Calculated properties

L12 FePd$_3$ (Pm$\bar{3}$m), pressurized to 5 GPa by HSE06 → lowest optical phonon at the zone centre (negative if imaginary) 141.7 cm⁻¹
AlSn3Cu2 (Fmm2) by LDA → lowest optical phonon at the zone centre (negative if imaginary) 66.92 cm⁻¹
cubic Ge1 Pt1 Zr1 (F$\bar{4}$3m) by LDA → lowest optical phonon at the zone centre (negative if imaginary) 184.4 cm⁻¹
Ag8SeF6 (R-3) by PBEsol → lowest optical phonon at the zone centre (negative if imaginary) -30.34 cm⁻¹